First-principles data

According to HSE06, a substitutional bismuth impurity at the boron site in Al₇BN₈ (space group Cm) (an ordered alloy) (remark: this charge state isn't settled) has a distance between Bi and its nearest neighbor N in the -2 charge state of 2.29 angstrom, a distance of the Bi atom from the lattice site, charge -2 of 0.31 angstrom, a distance between Bi and its nearest neighbor N in the -4 charge state of 2.25 angstrom and a distance of the Bi atom from the lattice site, charge -4 of 0.05 angstrom.